DFT results

| compound | case | method | largest eigenvalue of the on-site force-constant matrix (all other atoms held fixed) [eV/Å²] | on-site force constant along the intermediate principal axis (all other atoms fixed) [eV/Å²] | lowest eigenvalue of the single-atom Hessian (all other atoms frozen) [eV/Å²] |
|---|---|---|---|---|---|
| ferroelectric orthorhombic HfO2 | Sr-C pair (Sr_Hf–C_O), charge +1, at a 3-fold site of O, C1 symmetry, atom: the defect's C, with 2 O, 2 Hf and 1 Sr as neighbours | r²SCAN | 35.7 | 29.9 | 9.47 |